Computed values

formula & symmetry & theory & remark & result \\
\hline
Au₄Hg₃ & Immm & DFT (r2SCAN) & - & ρ 17.07 g/cm^3; nearest-neighbor distance averaged over all atoms 2.915 angstrom; unit cell dimension a 3.205 angstrom; cell length b 4.088 angstrom; length of lattice vector c 20.64 angstrom; average distance from the Hg site to its 12 nearest neighbors 3.020 angstrom \\
CaLaGdCu₆ & P6/mmm & DFT (r2SCAN) & - & volume 19.5 Å³/atom \\
MnSiN₂ (manganese silicon nitride) & P6₃/mmc & HISS & not the ground state & net magnetization 0.75 μ_B/atom \\
Hf₄Zn₂Cd₅ & P2/m & DFT (r2SCAN) & - & density of states within about 0.4 eV of the Fermi energy 0.703 states/eV per atom \\